{"compound": "hydroxylated α-cristobalite SiO2(101) (4.9 OH/nm², single silanols)", "system": "etch step (*O)3Si(NH2) + HCl(g) → (*O)3SiCl + NH3(g) (HCl replacing NH2), 1.63 nm² supercell", "method": "RPBE//r²SCAN+rVV10", "remark": "not checked against measurements; a proton is already shared or passed in the adsorbed state", "adsorption energy ΔE_ads of the unreacted species (more negative = more strongly bound) [eV]": -0.48}